DFT results

With r2SCAN+rVV10 on rev-vdW-DF2 geometries, we obtain for an ordered monolayer of the amine C8H19N (R-NH2 → RNH2*, R = octyl) on bare Ni(111) (3.85 molecules per nm², 1 per cell) (remark: not checked against measurements; uncertain by about 0.2 μB) a FM slab spin moment difference, coated minus uncoated of -0.3 μB per molecule.